First-principles data

[r2SCAN on HSE06 geometries] cubic Y2O3 in Ia-3, Al on Y's site next to interstitial O, charge +1, spin 1/2, on the Y site with 6 O at a mean 2.28 Å, about C1 symmetry, nucleus: Y with 6 O at 2.22 to 2.36 Å, 2.32 Å from the atom with the most spin (remark: this charge is never the stable one; the isotropic part lacks core polarization): ⁸⁹Y isotropic hyperfine coupling constant = 5.39 MHz, anisotropic ⁸⁹Y hyperfine parameter b (A∥ = a + 2b) = 0.17 MHz